First-principles data

crystal & case & functional & WF [eV] \\
\hline
La2PtPd & (11-20) film, ≈8-Å-thick layer, film plane {110} in the underlying cubic frame, outermost La exchanged for Y & DFT (r2SCAN) & 3.6 \\